ordered CsLiMg0.5Zn0.5S2 [C222]
functional: PET-OMAD-S (machine-learned potential)
cell volume per atom: 23.1 Å³ per atom